Computed values

We ran PBEsol on Ag2PtY3 (space group P4/mmm) and found that its DOS within ~0.2 eV of EF is 0.752 states/eV per atom, its shear modulus (VRH average) is 35.98 GPa, its Young's modulus (Voigt–Reuss–Hill average) is 94.90 GPa, its C11 is 136.2 GPa, its C12 is 64.52 GPa and its C13 is 65.85 GPa.

We ran AM05 on WMoIr2Co4 (space group Amm2) and found that its DOS within ~0.2 eV of EF is 0.811 states/eV per atom, its spin polarisation near the Fermi level is 6.95 % and its largest single-site spin moment (m_max) is 0.600 μ_B.

We ran LDA on Co2Fe3Mn2Pt (space group C2/m) (+3.6% axial strain in the [001] direction) and found that its DOS within ~0.2 eV of EF is 0.768 states/eV per atom, its spin polarisation near the Fermi level is 16.21 % and its largest single-site spin moment (m_max) is 2.945 μ_B.

We ran rMS-RPBEl on Sc2FeVO6 (space group R3) (-2.4% biaxial strain in the (0001) plane) and found that its DOS within ~0.2 eV of EF is 0.653 states/eV per atom, its spin polarisation near the Fermi level is -5.05 % and its largest single-site spin moment (m_max) is 3.932 μ_B.

When Ag2Cu3Ru (space group P3m1) is calculated with r²SCAN-L, the DOS within ~0.2 eV of EF is 0.540 states/eV per atom and the spin polarisation near the Fermi level is 5.61 %.

We ran LDA on Cu2Pd4SiY (space group R-3m) and found that its DOS within ~0.2 eV of EF is 0.470 states/eV per atom.

We ran PBEsol on Cr2Nb3 (space group P4/mmm) and found that its DOS within ~0.2 eV of EF is 0.962 states/eV per atom.

When GaN2NiTi4 (space group P-6m2) (-0.5% axial strain in the [1-100] direction) is calculated with PBEsol, the DOS within ~0.2 eV of EF is 0.706 states/eV per atom, the strain-induced change in total energy is 0.277 meV per atom and the uniaxial stress (tension positive) is -1.258 GPa.

When Al2Co4CrOs (space group R-3m) is calculated with HSE12, the DOS within ~0.2 eV of EF is 0.298 states/eV per atom, the spin polarisation near the Fermi level is -26.83 % and the largest single-site spin moment (m_max) is 2.495 μ_B.

When PtSe3TeZr (space group Cm) (under 1.5 GPa) is calculated with TM, the DOS within ~0.2 eV of EF is 0.236 states/eV per atom.

We ran WC on Ba2NiPtS6 (space group Fm-3m) (under 3 GPa) and found that its DOS within ~0.2 eV of EF is 1.096 states/eV per atom.

We ran r2SCAN on Ag2CaGeO4 (space group I222) (using the SrAg2GeO4 cell parameters) and found that its DOS within ~0.2 eV of EF is 0.024 states/eV per atom.

We ran PBEsol on InSb2Zn2 (space group I4/mmm) (biaxial ε∥ = +2.4%, (110) plane) and found that its DOS within ~0.2 eV of EF is 0.341 states/eV per atom, its strain-induced change in total energy is 2.660 meV per atom and its average of the two in-plane principal stresses (tension taken as positive) is 0.801 GPa.

We ran BEEF-vdW on Mo2Se2TaTe4 (space group P3m1) and found that its DOS within ~0.2 eV of EF is 0.489 states/eV per atom.

We ran r2SCAN on Al4InN2P3 (space group I-4m2) and found that its DOS within ~0.2 eV of EF is 0.063 states/eV per atom.

When CoPd5 (space group P-6m2) (biaxial ε∥ = +1.6%, (0001) plane) is calculated with MVS, the DOS within ~0.2 eV of EF is 1.189 states/eV per atom, the spin polarisation near the Fermi level is -72.65 % and the largest single-site spin moment (m_max) is 2.261 μ_B.